| compound | system | method | remark | result |
|---|---|---|---|---|
| interstitial O near the interface of Al2O3 on Ga-terminated GaAs(001) | 0.7 Å into the GaAs from interface 2, the lower cation-terminated (001) face of GaAs against Al2O3, bonded to 4 Al at charge 0, bonded to 2 Al at charge -2 | HISS | one site in one model; the defect moves or rebonds away from this site; its depth differs with its charge; the same calculation in HSE06 missed its lab check | transition level above valence band of GaAs (0/-2) 1.00 eV |
| H interstitial near where pseudomorphic In0.5Ga0.5P meets the (001) face of GaAs | 5.3 Å into the In0.5Ga0.5P from interface 1, bonded to 1 P at charge +1, bonded to 1 Ga at charge -1 | DFT-HSE06 | one site in one model; a metastable level; its depth differs with its charge; this method missed its lab check | transition level above valence band of GaAs (+1/0) 1.19 eV; transition level below conduction band of GaAs (+1/0) 0.06 eV; transition level above valence band of In0.5Ga0.5P (+1/0) 1.54 eV; transition level below conduction band of In0.5Ga0.5P (+1/0) 0.22 eV; transition level above valence band of GaAs (0/-1) 0.54 eV; transition level below conduction band of GaAs (0/-1) 0.70 eV |
| As vacancy near the HfO2/Ga-terminated GaAs(001) interface | 4.7 Å into the GaAs from interface 1, the upper cation-terminated (001) face of GaAs against HfO2, at a site bonded to 4 Ga | TASK | one site in one model; not converged with the cell's size; the same calculation in HSE06 missed its lab check | transition level above valence band of GaAs (+1/-1) 0.62 eV |